DFT-LDA run on S1 Se3 Zr2 in No. 2 finished: calculated bandgap energy = 0.20 eV
hybrid DFT (HSE06) run on Ni1 Pt1, (001) film, about 8 Å thick (remark: doubtful: the cells may be in different spin or electronic states, so their differences needn't come from the stated change) finished: work function Φ = 4.93 eV
r2SCAN+D3(BJ) run on Rh1 Si1 Ta1 in No. 62 finished: formation energy per atom = -0.92 eV/atom
DFT (PBEsol) run on F3 In1 Mn1(100) surface in No. 12, 16.2 Å film (remark: not the ground state) finished: net spin moment = 1.00 μB/atom
HSE06+D3(BJ) run on magnesium molybdate (MgMoO₄) in No. 15, substitutional nitrogen on the oxygen site (N_{O}) (2-fold site), 1 in 24 finished: calculated ε(lowest unoccupied) − ε(highest occupied) = 1.918 eV, net spin magnetisation per cell = 1 μ_B, largest single-site spin moment (m_max) = 0.609 μ_B
DFT (PBEsol) run on Al3 Mo1 Sc4 in No. 139 finished: formation energy per atom = -0.37 eV/atom
WC run on Al2 Hf1 Mg1 O6 in No. 146 (remark: doubtful: it includes the strain energy of another functional's geometry) finished: formation energy per atom = -3.10 eV/atom
AM05 run on Sc3O in P63/mcm, neutral Sc vacancy, 24-atom cell finished: electronic density of states near the Fermi level (within about 0.4 eV) = 1.141 states/eV per atom
MVS run on Bi1 Li1 Sr1(100) surface in No. 129, 9.6 Å film finished: calculated direct band gap = 1.305 eV
DFT-LDA run on As1 Bi1 Br4 Sb2 Sr8 in No. 6 finished: calculated bandgap energy = 0.61 eV
r2SCAN+SOC run on Au1 Cu1 Pt1 Ti1(100) surface in No. 119, 5.8 Å film finished: electronic density of states near the Fermi level (within about 0.2 eV) = 0.929 states/eV per atom
DFT (PBEsol) run on Co3 Ni2 Pt1(001) surface in No. 141, 15.8 Å film finished: average distance from each atom to its closest neighbor = 2.462 Å, distance between the top and bottom atomic planes of the slab = 14.00 Å, shortest nearest-neighbor distance = 2.428 Å
DFT (r2SCAN) run on H5 K3 Pt1 in No. 127, substitutional iron on the platinum site (Fe_{Pt}), 1 in 4 finished: calculated largest spacing between adjacent energy levels near the Fermi level = 1.556 eV, calculated ε(lowest unoccupied) − ε(highest occupied) = 1.556 eV
hybrid DFT (HSE06) run on ThSe in Pm-3m, (110) surface, 10.2 Å film finished: calculated bandgap energy = 0.00 eV; vs observed: bulk ThSe (Fm-3m): band gap 0 eV (a metal, no gap)
DFT (PBEsol) run on Al3 Ru1 Sn2 Y3(101̄0) surface in No. 189, 12.4 Å film finished: calculated bandgap energy = 0.00 eV
DFT (r2SCAN) run on Cu4 Pd4 Pt1 in No. 139, neutral copper-site vacancy (V_{Cu}), 27-atom cell finished: electronic density of states near the Fermi level (within about 0.4 eV) = 0.950 states/eV per atom
r2SCAN+D3(BJ) run on Hf3 Se6 Te2 Zr1 in No. 8, sheet, 2 layers finished: E_vac − E_CBM = 4.98 eV
DFT (PBEsol) run on LiCd2AlSe4 in I-4, Ni substituting for Al, 1 in 5 finished: net spin magnetisation per cell = 3 μ_B, largest single-site spin moment (m_max) = 1.344 μ_B
DFT (r2SCAN) run on Sr2CaO3 in Fddd, Sc substituting for Ca, 1 in 4 finished: substitutional energy = 0.61 eV
hybrid DFT (HSE06) run on CaWO4 in I41/a, Ru substituting for Ca, 25% Ru finished: cell parameter a = 5.248 Å, c-axis lattice parameter = 11.29 Å, average distance from the dopant site to its 8 nearest neighbors = 2.436 Å, relative change in volume per atom = -1.514 %
SG4 run on Y3Pt2Ni, (110) film, about 12 Å thick ({110} on the underlying cubic axes), with Ir for the outermost Pt finished: electronic density of states near the Fermi level (within about 0.2 eV) = 0.668 states/eV per atom
PET-OMat-S (machine-learned potential) run on Nb4 Ni3 Pt1 in No. 42 finished: formation energy per atom = -0.25 eV/atom
DFT (r2SCAN) run on Hf10Ge7 in P-31m, neutral Hf vacancy (site 2 of 3), 34-atom cell, Ge-rich finished: formation enthalpy = 0.83 eV
HSE12s run on Co2Ag3Cu in P3m1, (11-20) surface, 8.1 Å film (remark: doubtful: the cells may be in different spin or electronic states, so their differences needn't come from the stated change) finished: electronic density of states near the Fermi level (within about 0.2 eV) = 0.231 states/eV per atom, spin polarisation in the vicinity of the Fermi level = -5.03 %, largest single-site spin moment (m_max) = 2.568 μ_B